HSE06 (partly with r2SCAN force constants) + T-matrix and Boltzmann transport run on zinc monoxide (ZnO), Nb_Zn, q = +3, without phonon-carrier scattering, orientational average (remark: the same calculation in r2SCAN missed its lab check on dopants that give free carriers; the defect's scattering is probably a little low; the change in the bonds probably reaches beyond the atoms calculated) finished: lattice thermal conductivity κL (300 K, 1e17 defects/cm³) = 54.0 W m⁻¹ K⁻¹, 300 K lattice thermal conductivity at a defect density of 1E18 cm-3 = 53.1 W m⁻¹ K⁻¹, lattice thermal conductivity at room temperature for a defect concentration of 1 × 10¹⁹ cm⁻³ = 46.5 W m⁻¹ K⁻¹, lattice thermal conductivity κL (300 K, 1e20 defects/cm³) = 27.7 W m⁻¹ K⁻¹, κL at room temperature with 1 × 10²¹ defects/cm³ = 10.9 W m⁻¹ K⁻¹
HSE06 (partly with r2SCAN force constants) + T-matrix and Boltzmann transport run on diamond (carbon), Pd_C, q = -1, S = 3/2, without phonon–carrier scattering, n_def = 1×10²⁰ cm⁻³ (remark: the same calculation in r2SCAN missed its lab check on dopants that give free carriers; leaves out scattering by the defect's spin or reorientation; from a small supercell, whose images affect the defect strongly) finished: κph at room temperature for a 20 nm phonon-boundary scattering length = 63.8 W m⁻¹ K⁻¹, κph at room temperature for a 100 nm phonon-boundary scattering length = 175 W m⁻¹ K⁻¹, κph at room temperature for a 1000 nm phonon-boundary scattering length = 338 W m⁻¹ K⁻¹
PBEsol (partly with r2SCAN force constants) + T-matrix and Boltzmann transport run on monoclinic hafnium(IV) oxide, H_O, defect of charge +1 on a 3-coordinated O site, orientation average, excluding phonon scattering by free carriers (remark: the same calculation in r2SCAN missed its lab check on dopants that give free carriers; the defect's scattering is probably a little low; the host's anharmonic force constants fit less well than usual) finished: lattice thermal conductivity κL (300 K, 1e17 defects/cm³) = 13.1 W m⁻¹ K⁻¹, 300 K lattice thermal conductivity at a defect density of 1E18 cm-3 = 13.1 W m⁻¹ K⁻¹, lattice thermal conductivity at room temperature for a defect concentration of 1 × 10¹⁹ cm⁻³ = 13.0 W m⁻¹ K⁻¹, lattice thermal conductivity κL (300 K, 1e20 defects/cm³) = 12.2 W m⁻¹ K⁻¹, κL at room temperature with 1 × 10²¹ defects/cm³ = 8.44 W m⁻¹ K⁻¹
PBEsol (partly with r2SCAN force constants) + T-matrix and Boltzmann transport run on aluminium arsenide (AlAs), Hf_Al, q = +1, n_def = 1 × 10²⁰ cm⁻³, no scattering by free carriers (remark: the same calculation in r2SCAN missed its lab check on dopants that give free carriers) finished: κ_lat at room temperature with the defects modeled as pure mass disorder = 27.8 W m⁻¹ K⁻¹